Task: estimate the r²SCAN result for the (102) facet of TiVCu (P4/nmm, #129).
Answer: surface energy per unit area 2.3 J m⁻²

Task: estimate the r²SCAN result for the (211) facet of VPd3 (Pm-3m, #221).
Answer: surface energy per unit area 1.8 J m⁻²

Q: What does r²SCAN give for the (111) surface of TiW3B4 (Pmm2) (slab: large)?
A: The adsorption energy E_ads of O at the r2SCAN level is -1.552 eV.

Task: estimate the Slack's formula on r²SCAN's elastic constants result for Sr23CuSn4O32 (P2/m).
Answer: Slack-model lattice thermal conductivity κ_L at 300 K 2.5 W/(m·K)

Q: What does r²SCAN give for DyFeCo3Ga (Cccm, #66)?
A: The heat of formation is -0.2 eV atom⁻¹.

Task: estimate the HSE06 result for K2Cd(SeO4)2·2H2O (P-1).
Answer: calculated band gap 5.2 eV

Task: estimate the r²SCAN+rVV10 result for Y3Ag2Zn9 (Immm).
Answer: net magnetic moment μ 0.0 μB per atom

Q: What does r²SCAN give for the (110) facet of Sc2CoIr5B2 (P4/mbm, #127) (another cut)?
A: The surface energy per unit area is 2.5 J m⁻².

Task: estimate the r²SCAN result for HfGa2 (I41/amd, #141).
Answer: net magnetic moment μ 0.0 μB per atom

Q: What does r²SCAN give for Na2Sn(SeO4)2 (R-3m, #166)?
A: The heat of formation is -1.2 eV atom⁻¹.

Task: estimate the r²SCAN+rVV10 result for K3Ag3As2 (R-3m).
Answer: crystallographic density D_x 4.58 g cm⁻³, ΔE vs. competing phases -32 meV/atom and atomization energy per atom 2.72 eV atom⁻¹

Task: estimate the r²SCAN+U result for Bi2FeGaO6 (R3, #146).
Answer: largest atomic magnetic moment 3.93 μ_B, J_s 0.00 T and E(lowest non-FM order) − E(FM) -17 meV per magnetic atom

Task: estimate the r²SCAN result for a neutral Mg vacancy in Mg5Au4Zn4 (I4/m).
Answer: net moment change per monovacancy (ΔM_vac) 0.00 μ_B

Task: estimate the r²SCAN+rVV10 result for Gd3InN (Pm-3m).
Answer: modulus of rigidity 62 GPa and elastic modulus (E) 152 GPa

Task: estimate the r²SCAN result for AgBi3Ge6O18 (P1, #1).
Answer: crystallographic density D_x 5.76 g cm⁻³, ΔE vs. competing phases 88 meV/atom and atomization energy per atom 4.47 eV atom⁻¹

Q: What does r²SCAN+rVV10 give for Cu2ZrTe3 (C2/m, #12)?
A: The elongation of the crystal's equilibrium form is 1.37, the flatness of the equilibrium crystal habit is 1.48, the relative area of the most exposed facet family in the Wulff construction is 35 %, the area-weighted mean surface energy from the Wulff construction is 0.46 J m⁻², the formation energy at a particle size of 5 nm is -0.494 eV atom⁻¹ and the Wadell sphericity of the Wulff polyhedron is 0.85.